First-principles data

Task: estimate the r2SCAN molecular dynamics result for the recoil ejection of O from the surface of monoclinic HfO$_2$(001) fluorinated with 7.6 bridging F/nm² (one trajectory, O atom with 2 O-Hf bonds to the surface, 0.21 Å down from the highest atom, given 13.11 eV at 25° from the outward surface normal, random unshadowed azimuth, cell area 1.06 nm², T = 0 K).
Answer: kinetic energy of the O along the normal (at 5.13 fs) 8.89 eV, kinetic energy of the O along the normal (at 10.07 fs) 6.01 eV, kinetic energy of the O along the normal (at 16.87 fs) 3.48 eV, kinetic energy of the O along the normal (at 25.85 fs) 2.11 eV, kinetic energy of the O along the normal (at 37.25 fs) 1.21 eV and kinetic energy of the O along the normal (at 51.47 fs) 0.77 eV

Task: estimate the r2SCAN molecular dynamics result for the recoil ejection of O from the surface of rearranged form of fluorinated wurtzite ZnO(10-10), with F (single trajectory, O bonded to 4 Zn atoms of the slab and 1.75 Å lower than the highest atom, given 7.915 eV of kinetic energy along the outward normal, 1.34 nm² supercell, T = 0 K).
Answer: kinetic energy of the O along the normal (at 5.63 fs) 6.91 eV, kinetic energy of the O along the normal (at 11.93 fs) 4.95 eV, kinetic energy of the O along the normal (at 18.26 fs) 3.12 eV, kinetic energy of the O along the normal (at 27.92 fs) 2.02 eV, kinetic energy of the O along the normal (at 40.06 fs) 1.17 eV and kinetic energy of the O along the normal (at 55.95 fs) 0.67 eV